Calculated properties

(2×1)-reconstructed Ge(100) surface with each dimer atom capped by a single H, etch step Br2(g) → Br (on a further H) + Br (on the site's own Ge and its neighbour Ge), with the surface's Ge-Ge (the named bond) and Ge-H parted, which frees HBr (the first reaction of Br2 near the Ge-Ge dimer bond of (*Ge)2(*GeH)GeBr), 1.28 nm² surface cell by rev-vdW-DF2//r²SCAN+rVV10 (remark: not checked against measurements) → reactant adsorption energy (negative if bound) -0.47 eV, energy change on forming the product from the separated reactants -1.31 eV
Si(100)-(2×1), with one H on each dimer atom, reaction Si-H* + CoCp(CO)2 → Si-Co(CO)2* + CpH (ligand exchange on a hydrogen-ended surface), 1.18 nm² cell by HSE06-D3(BJ)//r²SCAN+rVV10 (remark: not checked against measurements) → adsorption energy before reaction (negative if bound) -0.50 eV, energy of reaction between isolated reactants and isolated products 0.44 eV, pre-desorption reaction energy, from separated reactants to adsorbed products -0.62 eV, ΔE_des of the gaseous product 1.06 eV
β-Si3N4(10-10) (clean surface), etch step SF6(g) → F (on 1 Si) + SF5 (near the surface, with no covalent bond to it), with the surface's N-Si and N-Si parted (SF6 breaking its S-F bond), 1.32 nm² surface cell by r²SCAN+rVV10 (remark: not checked against measurements) → reactant adsorption energy (negative if bound) -0.32 eV, energy change on forming the product from the separated reactants -2.76 eV
α-cristobalite SiO2(101) surface with 4.9 single silanols/nm², etch step (*O)3Si(NH2) + HCl(g) → (*O)3SiCl + NH3(g) (HCl replacing NH2), 1.63 nm² surface cell by rev-vdW-DF2//r²SCAN+rVV10 (remark: not checked against measurements; a proton is already shared or passed in the adsorbed state) → reactant adsorption energy (negative if bound) -0.80 eV
bare α-Al2O3(0001), reaction SiCl4 → SiCl3* + Cl* (dissociative adsorption), 1.37 nm² cell by HSE06-D3(BJ)//r²SCAN+rVV10 (remark: not checked against measurements) → reactant adsorption energy (negative if bound) -0.89 eV, E(product) − E(separated reactants) -2.08 eV, ΔE from isolated reactants to the product in its lowest-energy configuration found -2.45 eV
Cl-terminated m-HfO2(-111) (9.2 Cl nm⁻²), ligand transfer Cl* + CF3COOH → CF3COO* + HCl, which hands CF3COO to a top Hf atom (originally bonded to 4 O and 3 Cl), 1.31 nm² surface cell by ωB97M-V//r²SCAN+rVV10 (remark: not checked against measurements; includes the strain of a crowded layer) → adsorption energy before reaction (negative if bound) -0.54 eV, ΔE (separated reactants → separated products, most stable surface structure found) -0.52 eV